1. CaCo2O4 (P2/m, monoclinic), temperature: 300: Boltzmann equation in PET-MAD, on a structure that the potential relaxed and DFT didn't relative weight of the Wigner coherence term in κ_lat at room temperature (BTE with an ML interatomic potential) 1 %, relative weight of the four-phonon channel in the scattering of phonons that carry heat, from MLIP-based Boltzmann transport at room temperature 4 %, phonon mean free path at 50% cumulative lattice thermal conductivity at room temperature (BTE, machine-learning potential) 23.9 nm